First-principles data

crystal	case	functional	remark	a_iso(¹⁴N) [MHz]	nitrogen-14 anisotropic hyperfine parameter (A∥ − a)/2 [MHz]
2H-AlN	lithium substitutional on aluminum complexed with a sulfur substitutional on nitrogen, charge 0, spin 1/2, about Cs symmetry, nucleus: N with 4 Al at 1.89 to 1.90 Å, 2.87 Å from the atom with the most spin, mean of 2 alike	r2SCAN on HSE06 geometries	in a test radical the isotropic part was over 25% off the all-electron value	5.03	3.08